Calculated properties

When Sr4AsP11 (space group P1) (using the Ba4AsP11 cell parameters) is calculated with PBEsol, the min. optical phonon freq. at Γ (imag. as negative) is 47.51 cm-1.

When AlB7N8 (space group P3m1) (-1% biaxial strain in the (0001) plane) is calculated with r2SCAN, the min. optical phonon freq. at Γ (imag. as negative) is 133.8 cm-1, the average lattice thermal conductivity at 300 K is 289.6 W/mK, the κ_lat ⊥ c at 300 K is 371.3 W/mK, the c-axis lattice thermal conductivity at 300 K is 126.1 W/mK and the orientation-averaged phonon thermal conductivity at 300 K for isotopically pure material is 393.9 W/mK.

When MgAgSn (space group F-43m) is calculated with PET-OMat-S (machine-learned potential), the min. optical phonon freq. at Γ (imag. as negative) is 127.2 cm-1.

We ran PBEsol on NaSr2CsCl6 (space group R3) and found that its min. optical phonon freq. at Γ (imag. as negative) is 37.29 cm-1, its average high-frequency dielectric constant is 2.612, its orientationally averaged refractive index in the long-wavelength limit is 1.616 and its Δn (ne − no) is -0.007.

We ran HSE06 on CaMnRhP2 (space group I-4m2) (+0.5% uniaxial strain parallel to [100]) and found that its min. optical phonon freq. at Γ (imag. as negative) is 180.3 cm-1.

When MgHgZn2S4 (space group I-42m) is calculated with PET-OMat-S+D3(BJ) (machine-learned potential), the min. optical phonon freq. at Γ (imag. as negative) is 50.43 cm-1, the average lattice thermal conductivity at 300 K is 3.675 W/mK, the κ_lat ⊥ c at 300 K is 4.093 W/mK, the c-axis lattice thermal conductivity at 300 K is 2.839 W/mK and the orientation-averaged phonon thermal conductivity at 300 K for isotopically pure material is 3.743 W/mK.

We ran PBEsol on Ta2Pb (space group I4/mmm) (-3.6% biaxial strain in the (110) plane) and found that its min. optical phonon freq. at Γ (imag. as negative) is 114.8 cm-1.

We ran BLYP on ZrPt2Zn (space group P4/mmm) and found that its min. optical phonon freq. at Γ (imag. as negative) is -46.16 cm-1.

We ran r2SCAN on YPt2Zn (space group P4/mmm) and found that its min. optical phonon freq. at Γ (imag. as negative) is 28.50 cm-1.

When Sc2InYN4 (space group Cmmm) is calculated with PBEsol, the min. optical phonon freq. at Γ (imag. as negative) is 119.3 cm-1.

We ran rVV10 on copper(II) selenite (CuSeO3) (space group P-1) (remark: not the ground state) and found that its min. optical phonon freq. at Γ (imag. as negative) is 83.28 cm-1.

We ran MACE-MPA-0 (machine-learned potential) on Al2In2NAsSb2 (space group Fmm2) (remark: doubtful: it relaxed to a cell whose proportions differ from the given one's by over 8%) and found that its min. optical phonon freq. at Γ (imag. as negative) is 53.32 cm-1.

We ran r2SCAN on Fe2NiSn (space group F-43m) and found that its min. optical phonon freq. at Γ (imag. as negative) is 189.1 cm-1.

We ran LDA on tellurium (Te) (space group P3121) (under 1 GPa) and found that its min. optical phonon freq. at Γ (imag. as negative) is 77.93 cm-1.

When K2MgGeSe4 (space group I-42m) is calculated with PBEsol, the min. optical phonon freq. at Γ (imag. as negative) is 77.83 cm-1, the average high-frequency dielectric constant is 5.481, the orientationally averaged refractive index in the long-wavelength limit is 2.341 and the Δn (ne − no) is 0.189.

We ran PBEsol on SrAlF6 (space group Fm-3m) (using the CaAlF6 cell parameters) and found that its min. optical phonon freq. at Γ (imag. as negative) is -98.08 cm-1.